WMnB2 (Amm2) | r2SCAN | atomic volume 9.6 Å³/atom
Zn2ZrO4 (C2/m) | r2SCAN | atomic volume 12.9 Å³/atom
aluminate sodalite Cd4Al6O12Te | r2SCAN | atomic volume 15.7 Å³/atom
TlCaAsO4·6H2O (Pmn2_1) | r2SCAN+rVV10 | atomic volume 10.5 Å³/atom